| crystal | space group | system | theory | remark | result |
|---|---|---|---|---|---|
| VPbO₂ | R3̄m, No. 166 | +2% axial strain in the [11̄00] direction | DFT-r2SCAN | doubtful | strain energy -15.45 meV/atom |
| In₆GaAs₇ | R3m, No. 160 | - | DFT-r2SCAN | - | frequency of the lowest Γ-point optical mode (negative values denote imaginary frequencies) 26.17 cm-1; average lattice thermal conductivity at 300 K 16.75 W/mK; in-plane (⊥ c) lattice thermal conductivity at 300 K 17.22 W/mK; c-axis phonon thermal conductivity κ_ph at T = 300 K 15.81 W/mK; mean κ_lat of the monoisotopic crystal at T = 300 K 16.79 W/mK |